At the PET-MAD-S 1.6 (machine-learned potential) level, PbCd₂P₂ in P4̄m2 shows a second-order elastic constant C44 of 5.78 GPa. At the GGA-PBEsol level, Ag2S in Cmcm (-1.5% uniaxial strain along [100]) shows a longest Ag–X distance (X = first-shell neighbor) of 2.622 Å and an average lateral strain of 1.489 %. According to SCAN, Pb2CGe in R3m has a density of states at the Fermi level of 0.231 states/eV per atom. At the TASK level, rock-salt AgCl in Fm-3m shows a directionally averaged hole effective mass (harmonic mean) of 0.631 m_e. At the GGA-PBEsol level, CuBaF₄ in Cmc2₁ (-1% uniaxial strain along [100]) (remark: doubtful) shows a uniaxial stress σ (positive in tension) of -0.505 GPa. At the PET-OMat-S+D3(BJ) (machine-learned potential) level, W₂O₃S₃ in Cmm2 (remark: doubtful: it relaxed to a cell whose proportions differ from the given one's by over 8%) shows a softest optical mode frequency at q = 0 (negative if unstable) of -31.19 cm^-1. At the GGA-PBEsol level, Pd₃Co₃Sb₂ in P4mm shows a density of states within about 0.2 eV of the Fermi energy of 0.735 states/eV per atom, an electron spin polarization in an energy window around E_F of -37.52 % and a maximum spin magnetic moment on a single atom of 1.162 Bohr magnetons. At the vdW-DF-C09 level, Pd₄GeSi in P6̄m2 (remark: doubtful: it includes the strain energy of another functional's geometry) shows a ΔH_f of -0.46 eV atom⁻¹.